Computed values

## LaAuAl₄ in Cmcm
r2SCAN results
nearest-neighbour Au–Al distance: 2.50 angstrom
nearest-neighbour spacing d(Al–Al): 2.69 angstrom
nearest-neighbour La–Al distance: 2.97 angstrom